Q: What does PBE give for willemite-II silicon nitride (remark: doubtful: it includes the strain energy of another functional's geometry)?
A: The energy relative to the P63/m structure is 99.28 meV/atom.

Q: What does r2SCAN+D3(BJ) give for γ-Ge3N4 (Fd-3m) (remark: doubtful: it includes the strain energy of another functional's geometry)?
A: The energy relative to the P63/m structure is 81.20 meV/atom.